formula; symmetry; system; method; remark; result
orthorhombic Ti5Ru6As; Immm, no. 71; (001) surface, thickness t = 19.3 Å; r²SCAN+D3(BJ); -; density of electronic states g(E) within roughly 0.2 eV on either side of the Fermi level 0.465 states/eV per atom
Y4Zn3Sn; R-3m; (10-10) surface, 7.3 Å film; HSE; -; density of electronic states g(E) within roughly 0.2 eV on either side of the Fermi level 0.657 states/eV per atom
tetragonal Pt8In; I4/mmm, no. 139; (100) surface, thickness t = 4.2 Å; r²SCAN; -; density of electronic states g(E) within roughly 0.2 eV on either side of the Fermi level 1.880 states/eV per atom
Pt2CuAl; I4/mmm; (100) surface, 6.0 Å film; GGA-PBEsol; -; density of electronic states g(E) within roughly 0.2 eV on either side of the Fermi level 0.360 states/eV per atom
orthorhombic BaZnIn4; Cmcm, no. 63; (110) surface, thickness t = 13.5 Å; HSE; -; density of electronic states g(E) within roughly 0.2 eV on either side of the Fermi level 0.340 states/eV per atom
trigonal AgCu3Al2; P3m1, no. 156; (11-20) surface, thickness t = 8.2 Å; GGA-PBEsol; -; density of electronic states g(E) within roughly 0.2 eV on either side of the Fermi level 0.328 states/eV per atom
orthorhombic InAu3Sn; Pmmn, no. 59; (100) surface, thickness t = 5.5 Å; MS1; doubtful; density of electronic states g(E) within roughly 0.2 eV on either side of the Fermi level 0.441 states/eV per atom
Zr3Sn; Pm-3m; (111) surface, 7.6 Å film; v2-sregTM; -; density of electronic states g(E) within roughly 0.2 eV on either side of the Fermi level 1.446 states/eV per atom
rhombohedral PtPdAgB; R3m, no. 160; -; r²SCAN+SOC; -; "density of electronic states g(E) within roughly 0.2 eV on either side of the Fermi level 0.215 states/eV per atom; mean Fermi velocity ⟨v_F⟩ 7.405 10⁵ m/s"
Ti4MnIr; -; (110)-oriented film, with a thickness of about 8 Å; GGA-PBEsol; -; "density of electronic states g(E) within roughly 0.2 eV on either side of the Fermi level 0.966 states/eV per atom; largest atomic spin magnetic moment 0.000 μ_B"
tetragonal Mn2Al; I4/mmm, no. 139; -; rMS-RPBEl; -; "density of electronic states g(E) within roughly 0.2 eV on either side of the Fermi level 0.959 states/eV per atom; mean Fermi velocity ⟨v_F⟩ 2.213 10⁵ m/s"
monoclinic BaAgF6; C2/m, no. 12; (010) surface, thickness t = 7.7 Å; r²SCAN+D3(BJ); -; density of electronic states g(E) within roughly 0.2 eV on either side of the Fermi level 0.367 states/eV per atom
trigonal TiNbMo; P3m1, no. 156; (11-20) surface, thickness t = 6.7 Å; r²SCAN; -; density of electronic states g(E) within roughly 0.2 eV on either side of the Fermi level 1.272 states/eV per atom
monoclinic W7Mo5; C2/m, no. 12; (100) surface, thickness t = 13.3 Å; r²SCAN; -; density of electronic states g(E) within roughly 0.2 eV on either side of the Fermi level 0.588 states/eV per atom
rhombohedral BaIrRh2In4; R-3m, no. 166; (10-10) surface, thickness t = 6.5 Å; r²SCAN; -; density of electronic states g(E) within roughly 0.2 eV on either side of the Fermi level 0.646 states/eV per atom
In2CoNiSb2; -; (11-20) film, about 9 Å thick ({110} on the underlying cubic axes), with Au for the outermost Co; optPBE-vdW; -; density of electronic states g(E) within roughly 0.2 eV on either side of the Fermi level 0.358 states/eV per atom